{"compound": "alpha-bismuth tetratitanate", "system": "(20-1) surface plane, terminated by O (out of BiTiO2), with BiTiO (out of BiTiO2) and O beneath", "method": "r2SCAN", "filled surface states above valence top [eV]": 0.28, "tensile surface stress averaged over directions [N/m]": 2.2}